First-principles data

1. bare Si0.5Ge0.5(100), with buckled dimers (p(2×2)), surface Si atom (bonded to 3 Ge, and to Cl of the adsorbate; 0.5 Å below the adsorbate-free surface's top heavy atom) beside reacted SiH2Cl2 (split into ClH2Si (on Ge) and Cl (on Si)), coverage 0.82 per nm²: r2SCAN ΔSCF on r2SCAN+rVV10 geometries (remark: its lab check passed, but had no case like this; one random arrangement of the alloy; other products may be lower) Si 2p3/2 binding energy (referenced to the vacuum level of the adsorbate-free surface, calibrated to one measured line) 105.03 eV, XPS chemical shift of Si 2p3/2 from the substrate component 0.82 eV, initial-state contribution to the Si 2p3/2 core-level shift relative to the substrate peak 0.65 eV, final-state relaxation term in BE(Si 2p3/2) − BE(substrate Si 2p3/2) 0.17 eV